## MoOCl4(ads) → MoCl4(ads) + O(ads) on Mo(110) at an O precoverage of 10.7 nm⁻², surface cell area 1.12 nm²
harmonic transition-state theory on rev-vdW-DF2 results
remark: this method missed its lab check on clean surfaces' barriers; the layer rearranges into a higher form than its reference, and a lower one may exist; a pose with a barely broken bond is lower; an adsorbed state may be short-lived; it may split as it lands; the layer has a lower arrangement that the search missed; the barrier may be far too high, as the path may not begin at the reactant's lowest pose; may be too fast, as any rise to the separated fragments isn't counted
log10 of the forward rate constant in s⁻¹ (200 °C): 2.7
log10 of the forward rate constant in s⁻¹ (300 °C): 4.3
log10 of the forward rate constant in s⁻¹ (400 °C): 5.5

## splitting of CH2C(C)CC(CH)CH* into co-products CH2C(C)CCCH* and CH* on the (10-15) face of ruthenium
harmonic transition-state theory on r²SCAN+rVV10//rev-vdW-DF2 results
remark: the same calculation in rev-vdW-DF2 missed its lab check on barriers
log10 of the forward rate constant in s⁻¹ (200 °C): 6.5
log10 of the forward rate constant in s⁻¹ (300 °C): 7.7
log10 of the forward rate constant in s⁻¹ (400 °C): 8.6
log10 of the backward rate constant in s⁻¹ (300 °C, per site at unit coverages): -3.1